According to DFT-r2SCAN, SrRuSi3 (strontium ruthenium silicide) [I4mm] has a real part ε_1 of the complex permittivity for 633 nm light of -9.4 and an imaginary permittivity ε″ at 633 nm of 16.
At the r²SCAN+rVV10 level, C20H8NiS12 [P-1] shows a real part ε_1 of the complex permittivity for 633 nm light of 5.2 and an imaginary permittivity ε″ at 633 nm of 0.34.
According to DFT-r2SCAN, the Mg-Zn-Al compound Mg6Zn2Al [Immm] has a real part ε_1 of the complex permittivity for 633 nm light of -32 and an imaginary permittivity ε″ at 633 nm of 19.
According to DFT-r2SCAN, FeCo2 [P-3m1] has a real part ε_1 of the complex permittivity for 633 nm light of -2.7 and an imaginary permittivity ε″ at 633 nm of 17.
According to DFT-r2SCAN, LaHfGe [I4/mmm] has a real part ε_1 of the complex permittivity for 633 nm light of 4.5 and an imaginary permittivity ε″ at 633 nm of 17.
According to DFT-r2SCAN, the La-Pd-In compound LaPdIn6 [P4/mmm] has a real part ε_1 of the complex permittivity for 633 nm light of -2.6 and an imaginary permittivity ε″ at 633 nm of 29.
At the DFT-r2SCAN level, the Ca-Au-Ga compound CaAu2Ga3 [C2/m] shows a real part ε_1 of the complex permittivity for 633 nm light of -8.9 and an imaginary permittivity ε″ at 633 nm of 24.
According to DFT-r2SCAN, the Mg-Pd-Sn compound Mg3PdSn [Pmma] has a real part ε_1 of the complex permittivity for 633 nm light of -14 and an imaginary permittivity ε″ at 633 nm of 27.
At the DFT-r2SCAN level, Ni3Bi2Se2 [C2/m] shows a real part ε_1 of the complex permittivity for 633 nm light of 0.06 and an imaginary permittivity ε″ at 633 nm of 19.
According to r²SCAN+rVV10, cubic Bi2Pt has a real part ε_1 of the complex permittivity for 633 nm light of -1.3 and an imaginary permittivity ε″ at 633 nm of 36.
According to DFT-r2SCAN, the Pr-Pd-Sn compound PrPdSn [P-62m] has a real part ε_1 of the complex permittivity for 633 nm light of 3.1 and an imaginary permittivity ε″ at 633 nm of 19.
At the r²SCAN+rVV10 level, Nb2NiS5 (niobium nickel sulfide) [Cmcm] shows a real part ε_1 of the complex permittivity for 633 nm light of 8.2 and an imaginary permittivity ε″ at 633 nm of 18.
At the DFT-r2SCAN level, ScCo2 [P63/mmc] shows a real part ε_1 of the complex permittivity for 633 nm light of -3.4 and an imaginary permittivity ε″ at 633 nm of 27.
According to DFT-r2SCAN, Cu3PSe4 [P-43m] has a real part ε_1 of the complex permittivity for 633 nm light of 10 and an imaginary permittivity ε″ at 633 nm of 8.0.
At the DFT-r2SCAN level, the Ti-Ta-Mn-Fe compound TiTaMnFe [F-43m] shows a real part ε_1 of the complex permittivity for 633 nm light of 21 and an imaginary permittivity ε″ at 633 nm of 34.
At the DFT-r2SCAN level, Mg8Pd2In3 [Cmmm] shows a real part ε_1 of the complex permittivity for 633 nm light of -17 and an imaginary permittivity ε″ at 633 nm of 19.